{"compound": "Ta2MoNi", "space_group": "P4/mmm", "method": "hybrid DFT (HSE06)", "C13 [GPa]": 137.1, "C33 [GPa]": 383.1, "C44 [GPa]": 50.33, "Poisson's ratio νH in the Hill approximation": 0.362, "longitudinal sound velocity vl (polycrystalline) [km/s]": 4.820, "transverse sound velocity vt of the polycrystalline aggregate [km/s]": 2.243}
{"compound": "Ca2BiIO6", "space_group": "R3", "method": "DFT-PBEsol", "C13 [GPa]": 49.76, "C33 [GPa]": 90.64, "C44 [GPa]": 30.29, "Poisson's ratio νH in the Hill approximation": 0.322, "longitudinal sound velocity vl (polycrystalline) [km/s]": 4.620, "transverse sound velocity vt of the polycrystalline aggregate [km/s]": 2.366}